Computed values

Calculations on the (100) facet of Sr2NiO3Cl (space group #129) (film 5.7 angstroms in thickness) with r2SCAN+rVV10 (remark: doubtful: it includes the strain energy of another functional's geometry) yield a surface energy γ of 1.14 J m⁻².
With DFT-PBEsol, we obtain for a substitutional Se impurity at the S site (SeS) (site 4 of 4) in ordered In0.75Ga0.25S (space group #6) (substituted fraction x = 1/16) (remark: doubtful: it relaxed to a cell whose proportions differ from the given one's by over 8%) a substitution energy E_sub of 0.24 eV.
With HSEsol, we obtain for a neutral Ba vacancy (VBa) in BaSrFe2O6 (space group #123) (40-site supercell) (remark: doubtful) a net μ_spin per cell of 30 μ_B.
Calculations on the (100) facet of Ag8Ge (space group #139) (film 17.2 angstroms in thickness) with DFT-r2SCAN yield an electron work function of 4.06 eV.
Calculations on a neutral Pb vacancy in Tl2PbHfSe4 (space group C2/c) (32-atom cell, from the pure elements) with TM (remark: doubtful: it includes the strain energy of another functional's geometry) yield an E_form of 2.53 eV.
With DFT-r2SCAN, we obtain for neutral Cu on the vanadium site (Cu_V) (site 3 of 5) in V12CuGe3 (space group #47) (32-site supercell) a maximum host-atom displacement of 0.121 Å.
With DFT-HSE06, we obtain for a (100) film of Mg2LaSnGe (about 9 Å thick, with In for the outermost Mg) a calculated band-gap energy of 0.00 eV.
Calculations on Pt6AuCu5 (space group #71) with EAM (force field) yield a B0 of 202 GPa.
With DFT-r2SCAN, we obtain for ordered SrSe0.8Te0.2 (space group #87) a harmonic mean of the directional hole effective masses of 0.458 m_0.
With DFT-HSE06, we obtain for a substitutional La impurity at the Ca site (LaCa) (next to 6 As and 6 Cu) in Ca3Cu2Ni2As4 (space group #164) (substituted fraction x = 1/9) a density of states within about 0.4 eV of the Fermi energy of 0.259 states/eV per atom.
With DFT-HSE06, we obtain for a substitutional As impurity at the Sb site (AsSb) (site 4 of 4) in Al3PSb2 (space group #6) (substituted fraction x = 1/16) a calculated max. energy gap near EF of 1.306 eV and a calculated energy separation between the highest filled and lowest empty states of 1.306 eV.
With DFT-HSE06, we obtain for Bi substituting for Y in M-YTaO4 (space group C2/c) (1 in 8) a unit-cell edge length a of 6.981 Å, a b-axis length of 11.00 Å, a c of 5.051 Å, a doped-site bond distance d_avg, averaged over the 8 nearest neighbours of 2.430 Å and a change in average atomic volume of 0.944 %.
With N12, we obtain for the (100) facet of La3B2N4 (space group #71) (film 3.6 angstroms in thickness) an electron work function of 2.28 eV.
Calculations on Zr2MoSi2 (space group #127) with PET-MAD-S 1.6 (machine-learned potential) yield a formation energy of -0.88 eV per atom.
Calculations on the (100) surface of Co3Ga (space group I4/mmm) (7.2 Å film) with DFT-PBEsol yield a surface energy γ of 2.41 J m⁻².
Calculations on the (110) facet of Na2LiCoH6 (space group #225) (film 4.9 angstroms in thickness) with DFT-HSE06 yield a surface energy γ of 0.57 J m⁻².
Calculations on ordered Cs0.5Na2.5Bi (space group #156) with PET-MAD-S 1.6+D3(BJ) (machine-learned potential) yield a formation energy of -0.50 eV per atom.
With DFT-PBEsol, we obtain for Co2Cu2Ag3Al (space group #99) a formation energy of 0.11 eV per atom.
With DFT-PBEsol, we obtain for CaZr2Pd9 (space group #123) a density of states within about 0.4 eV of the Fermi energy of 0.479 states/eV per atom.
Calculations on Sn substituting for S (site 1 of 2) in 4H-ZnS (space group P63mc) (1 in 16) with B3PW91 (remark: doubtful) yield a calculated max. energy gap near EF of 0.467 eV, a net μ_spin per cell of 0.500 μ_B and a largest local magnetic moment (spin contribution) of 0.157 μ_B. In experiments on undoped ZnS (4H, P63mc), the band gap is 3.85 eV.
With DFT-PBEsol, we obtain for a substitutional La impurity at the Ca site (LaCa) in CaHgO2 (space group #194) (substituted fraction x = 1/8) a calculated max. energy gap near EF of 2.273 eV and a calculated energy separation between the highest filled and lowest empty states of 0.000 eV.
Calculations on a substitutional Cd impurity at the Au site (CdAu) in Au3Cu (space group #221) (substituted fraction x = 1/24) with DFT-r2SCAN yield a substitution energy E_sub of -0.32 eV.
Calculations on a substitutional Cr impurity at the W site (CrW) (site 2 of 2) in NbW2SnS8 (space group #156) (substituted fraction x = 1/6) with DFT-HSE06 yield a degree of spin polarisation around EF of -58.46 % and a largest local magnetic moment (spin contribution) of 2.392 μ_B.
With DFT-r2SCAN, we obtain for a substitutional O impurity at the N site (ON) in Y9In3N2 (space group #164) (substituted fraction x = 1/4) a substitution energy E_sub of -2.06 eV.